Simulation summary

CsCl-type LaIn, La_{In}⁰ center, supercell of 32 atoms, under indium-rich conditions
functional: r2SCAN
remark: doubtful
defect formation energy: 2.82 eV

Ag2SnSbTe4 in P2/m, monoclinic, Te_{Sb}⁰ center, 32 atoms per supercell, pure elements as reference
functional: MS0
remark: doubtful: it includes the strain energy of another functional's geometry
defect formation energy: 0.34 eV

thallium iodate in R3m, rhombohedral, v_{I}⁰ center, 45 atoms per supercell, pure elements as reference
functional: PBEsol
defect formation energy: 5.39 eV

Hf2Pt3S7Se3, Pt_{Hf}⁰ center (next to 1 S and 5 Se) in a sheet, 30 atoms per supercell, pure elements as reference
functional: HSE06
remark: doubtful: it includes the strain energy of another functional's geometry
defect formation energy: 3.46 eV

In3GaP4 in I-42m, tetragonal, Ga_{In}⁰ center (site 1 of 2), 32 atoms per supercell, pure elements as reference
functional: LDA
remark: doubtful: it includes the strain energy of another functional's geometry
defect formation energy: -0.05 eV

CaLa3Te4 in P63/mmc, neutral La vacancy (site 2 of 2), 64-atom cell, from the pure elements
functional: HSE06
remark: doubtful: it includes the strain energy of another functional's geometry
defect formation energy: 1.54 eV

Ta2MoSe4Te2 in P3m1, trigonal, v_{Ta}⁰ center (site 1 of 2), 36 atoms per supercell, pure elements as reference
functional: r2SCAN+rVV10
remark: doubtful: the cells may differ in a second way, such as a distortion that only some of them made, so their differences needn't come from the stated change
defect formation energy: 4.19 eV

HfTiGe2O8 in Imm2, orthorhombic, v_{O}⁰ center (site 1 of 4), 24 atoms per supercell, pure elements as reference
functional: r2SCAN
defect formation energy: 4.91 eV